Calculated properties

At the DFT (r2SCAN) level, Zr₂Ti₃Bi₂ (C2/m) shows a Zr 4d projected DOS at the Fermi level (states/eV per Zr atom) of 0.39, a Ti 3d projected DOS at the Fermi level (states/eV per Ti atom) of 0.67, a Bi 6s projected DOS at the Fermi level (states/eV per Bi atom) of 0.009 and a Bi 6p projected DOS at the Fermi level (states/eV per Bi atom) of 0.077.

At the r²SCAN+rVV10 level, La₆CBi₃ (P2₁/c) shows a La 5d projected DOS at the Fermi level (states/eV per La atom) of 0.75, a La 4f projected DOS at the Fermi level (states/eV per La atom) of 0.067, a C 2p projected DOS at the Fermi level (states/eV per C atom) of 0.099, a Bi 6s projected DOS at the Fermi level (states/eV per Bi atom) of 0.008 and a Bi 6p projected DOS at the Fermi level (states/eV per Bi atom) of 0.092.